[DFT (r2SCAN)] amorphous InGaZnO4, O atom (bonded to 2 In, 1 Ga and 1 Zn; 3.13 Å from the defect) at an O vacancy (charge 0; the missing O was bonded to 3 In and 1 Ga; nearest metals In at 1.7 Å, In at 2.2 Å, Ga at 2.2 Å, In at 2.3 Å and Ga at 3.5 Å) (remark: such values missed their lab check; a learned potential made the glass; it may ionize in a larger cell): quadrupole coupling C_Q of ¹⁷O = 1.17 MHz, field-gradient asymmetry η = 0.71